r²SCAN+rVV10 run on CuIn3Sb2Te2 (P-4m2) finished: energy above hull = 13 meV/atom, cohesive energy = 3.09 eV/atom, density = 5.84 g/cm³, formation energy with spin-orbit coupling = -0.255 eV/atom
DFT-r2SCAN run on Rb2Li2GeO4 (P-1) finished: energy above hull = 0.0 meV/atom, cohesive energy = 4.20 eV/atom, density = 3.96 g/cm³
DFT-r2SCAN run on Sr3Zr2Nb2O12 (R-3m) finished: energy above hull = 65 meV/atom, cohesive energy = 6.68 eV/atom, density = 5.13 g/cm³
r²SCAN+rVV10 run on In2TeSe2 (C2/m) finished: energy above hull = 43 meV/atom, cohesive energy = 3.19 eV/atom, density = 5.86 g/cm³, formation energy with spin-orbit coupling = -0.545 eV/atom
r²SCAN+rVV10 run on InGaTe3 (Cc) finished: energy above hull = 3 meV/atom, cohesive energy = 3.04 eV/atom, density = 5.62 g/cm³, formation energy with spin-orbit coupling = -0.392 eV/atom
DFT-r2SCAN run on Li3Ga(BO3)2 (P-1) finished: energy above hull = 14 meV/atom, cohesive energy = 5.52 eV/atom, density = 2.97 g/cm³
DFT-r2SCAN run on Ca2PO3N (Pnma) finished: energy above hull = 0.0 meV/atom, cohesive energy = 5.63 eV/atom, density = 3.33 g/cm³
DFT-r2SCAN run on Ru2CrGe (Fm-3m) finished: energy above hull = 0.0 meV/atom, cohesive energy = 5.29 eV/atom, density = 10.23 g/cm³